Calculated properties

Task: estimate the MACE-MPA-0 (machine-learned potential) result for orthorhombic CdPb2Se2Te in Imm2, no. 44.
Answer: E_form -0.5 eV/atom

Task: estimate the PBEsol result for tetragonal indium aluminum arsenide In6AlAs7 in I-4m2, no. 119.
Answer: E_form -0.2 eV/atom

Task: estimate the PBE+U result for orthorhombic nickel manganese oxide Ni3Mn2O7 in Cmc21, no. 36.
Answer: E_form -1.3 eV/atom

Task: estimate the PET-OMAD-S (machine-learned potential) result for monoclinic zirconium platinum palladium germanide ZrPtPd2Ge2 in P2/m, no. 10.
Answer: E_form -0.6 eV/atom

Q: What does rev-vdW-DF2 give for tetragonal lead zirconium titanium oxide Pb3ZrTi2O9 in P4mm, no. 99?
A: The E_form is -2.6 eV/atom.

Task: estimate the PBE result for rhombohedral magnesium copper oxide Mg4CuO5 in R-3m, no. 166.
Answer: E_form -2.2 eV/atom

Q: What does PBE give for monoclinic HfPbGeSiO8 in P2, no. 3?
A: The E_form is -2.0 eV/atom.

Q: What does LDA give for tetragonal CaGeCl4 in P4/nmm, no. 129 (remark: doubtful: it includes the strain energy of another functional's geometry)?
A: The E_form is -1.6 eV/atom.

Task: estimate the PBE result for monoclinic PtTi3GeSi3 in Pm, no. 6.
Answer: E_form -0.4 eV/atom

Q: What does optB88-vdW give for monoclinic Al3B5N8 in C2, no. 5 (remark: doubtful: it includes the strain energy of another functional's geometry)?
A: The E_form is -1.4 eV/atom.

Q: What does PBEsol give for hexagonal yttrium monotelluride in P-6m2, no. 187?
A: The E_form is -1.4 eV/atom.

Task: estimate the WC result for tetragonal barium zirconium titanium oxide Ba2ZrTiO6 in P4/mmm, no. 123 (remark: doubtful: it includes the strain energy of another functional's geometry).
Answer: E_form -3.3 eV/atom

Task: estimate the r²SCAN result for monoclinic hafnium tantalum vanadium sulfide HfTaV2S8 in P2/m, no. 10 (remark: doubtful: it includes the strain energy of another functional's geometry).
Answer: E_form -1.1 eV/atom

Task: estimate the r²SCAN+rVV10 result for rhombohedral gallium phosphide Ga4P3 in R-3m, no. 166 (remark: doubtful: it includes the strain energy of another functional's geometry).
Answer: E_form -0.1 eV/atom

Q: What does LAK give for orthorhombic tungsten vanadium nitride WVN2 in Pmm2, no. 25?
A: The E_form is -0.7 eV/atom.

Task: estimate the optB86b-vdW result for monoclinic hafnium titanium nitride Hf3Ti4N7 in C2/m, no. 12 (remark: doubtful: it includes the strain energy of another functional's geometry).
Answer: E_form -2.0 eV/atom

Q: What does PET-OMAD-S (machine-learned potential) give for rhombohedral ordered Ga0.4Al0.6Sb in R3m, no. 160?
A: The E_form is -0.1 eV/atom.

Task: estimate the PBEsol result for hexagonal ordered Pd2Ge0.5Si0.5 in P-6, no. 174.
Answer: E_form -0.7 eV/atom

Task: estimate the PBEsol result for Cu2ZnSiO4 in P-3m1.
Answer: E_form -1.1 eV/atom

Q: What does MACE-MPA-0 (machine-learned potential) give for orthorhombic barium calcium zirconium oxide BaCaZr2O6 in Pmm2, no. 25?
A: The E_form is -3.3 eV/atom.

Q: What does PBE give for monoclinic Pb4SSeTe2 in P2/m, no. 10?
A: The E_form is -0.5 eV/atom.

Task: estimate the MACE-MPA-0 (machine-learned potential) result for Na2Mn2AsBi in P4mm.
Answer: E_form -0.2 eV/atom

Q: What does SevenNet-0 (machine-learned potential) give for Li3LaPSb in P3m1?
A: The E_form is -0.9 eV/atom.

Q: What does PBE+D3(BJ) give for orthorhombic Ru3Ni2Ge2Si3 in Cmmm, no. 65?
A: The E_form is -0.5 eV/atom.

Q: What does PBEsol give for Li4AgF5 in C2/m?
A: The E_form is -2.5 eV/atom.

Q: What does revPBE give for monoclinic lutetium gallium aluminum oxide LuGa2AlO6 in Cm, no. 8 (remark: doubtful: it includes the strain energy of another functional's geometry)?
A: The E_form is -2.4 eV/atom.

Task: estimate the LDA result for orthorhombic cobalt palladium silicide CoPd2Si6 in Immm, no. 71.
Answer: E_form -0.4 eV/atom

Task: estimate the AM05 result for orthorhombic ditungsten boride in Pbcn, no. 60.
Answer: E_form -0.1 eV/atom
In the lab, W2B (tetragonal, I4/mcm) shows a formation enthalpy of -66.9 kJ/mol (298 K).

Task: estimate the WC result for tetragonal ordered AlAs0.4Sb0.6 in I-4m2, no. 119 (remark: doubtful: it includes the strain energy of another functional's geometry).
Answer: E_form -0.2 eV/atom

Q: What does SCAN give for AgInCuSn in Pm (remark: doubtful: it includes the strain energy of another functional's geometry)?
A: The E_form is 0.1 eV/atom.

Task: estimate the MACE-MPA-0+D3(BJ) (machine-learned potential) result for InGa2AlO6 in R3.
Answer: E_form -2.3 eV/atom

Task: estimate the rev-vdW-DF2 result for hexagonal ZrSeTe in P-6m2, no. 187.
Answer: E_form -1.0 eV/atom